DFT results

CaHSBr (P63mc)
functional: derived from G0W0 with the Bethe-Salpeter equation (from r2SCAN)
calculated mismatch between the optical gap and 3.9 eV: 1.84 eV